DFT results

Ba<sub>2</sub>InIrO<sub>6</sub> [C2/m]; r²SCAN (remark: has imaginary modes); largest imaginary phonon frequency -278 cm-1
La<sub>3</sub>Mg<sub>2</sub>Sb<sub>3</sub>O<sub>14</sub> [R-3m]; r²SCAN (remark: has imaginary modes); largest imaginary phonon frequency -148 cm-1; maximum phonon frequency 771 cm-1
MnRhAsO<sub>6</sub> [P-31c]; r²SCAN+U (remark: has imaginary modes); largest imaginary phonon frequency -115 cm-1
Al<sub>2</sub>Ge<sub>2</sub>O<sub>7</sub> [P2<sub>1</sub>/c]; r²SCAN (remark: has imaginary modes); largest imaginary phonon frequency -45 cm-1; maximum phonon frequency 1105 cm-1; highest Γ-point LO phonon wavenumber 1105 cm-1
K2AgVS4 [Fddd]; r²SCAN+rVV10 (remark: has imaginary modes); largest imaginary phonon frequency -19 cm-1; maximum phonon frequency 487 cm-1
ScPd2Ga [Fm-3m]; r²SCAN (remark: has imaginary modes); largest imaginary phonon frequency -27 cm-1; maximum phonon frequency 256 cm-1
V<sub>3</sub>Te<sub>4</sub> [C2/m]; r²SCAN (remark: has imaginary modes); largest imaginary phonon frequency -39 cm-1; maximum phonon frequency 229 cm-1
YCrO<sub>3</sub> [C2/c]; r²SCAN+U (remark: has imaginary modes); largest imaginary phonon frequency -98 cm-1; maximum phonon frequency 757 cm-1; highest Γ-point LO phonon wavenumber 754 cm-1
AgBF<sub>4</sub> [Cmcm]; r²SCAN (remark: has imaginary modes); largest imaginary phonon frequency -27 cm-1; maximum phonon frequency 1153 cm-1; highest Γ-point LO phonon wavenumber 1153 cm-1
KTl<sub>2</sub>TaSe<sub>4</sub> [I-42m]; r²SCAN+rVV10 (remark: has imaginary modes); largest imaginary phonon frequency -13 cm-1; maximum phonon frequency 285 cm-1; highest Γ-point LO phonon wavenumber 285 cm-1
In2Sn2O7 [Fd-3m]; r²SCAN (remark: has imaginary modes); largest imaginary phonon frequency -100 cm-1; maximum phonon frequency 805 cm-1
SrMgCr<sub>2</sub>O<sub>8</sub> [P-3m1]; r²SCAN (remark: has imaginary modes); largest imaginary phonon frequency -61 cm-1; maximum phonon frequency 1041 cm-1; highest Γ-point LO phonon wavenumber 1027 cm-1